GaBPSb [P3m1], +1.6% biaxial strain in the (10-10) plane by HSE06@PBE => theoretical band gap 1.00 eV
SrLaAlO4 [I4mm] by HSE06@PBE => theoretical band gap 4.99 eV
LuSeF [R-3m], using the LuSF cell parameters by PW91 => theoretical band gap 1.57 eV
Mo2SSe3 [Pmn21], (001) in-plane biaxial strain of -2.4% by GFN1-xTB (tight binding) (remark: doubtful: it relaxed to a cell whose proportions differ from the given one's by over 8%) => theoretical band gap 1.14 eV
Hf2GeSiO8 [Cmm2], +1.8% shear deformation between [001] and [100] by HSE06@PBE => theoretical band gap 4.69 eV
wurtzite GaN by PBE => theoretical band gap 1.95 eV [experiment: band gap = 3.4 eV (2H)]
BiSb3STe5 [R3m] by PBE+D3(BJ) => theoretical band gap 0.28 eV
Sr2H2ClBr [P4mm], external pressure of 16 GPa by GW (G0W0@LDA) => theoretical band gap 4.68 eV